DFT results

crystal  symmetry  functional  formation energy [eV atom⁻¹]
SnBa2Sb2  Immm  r2SCAN meta-GGA  -0.9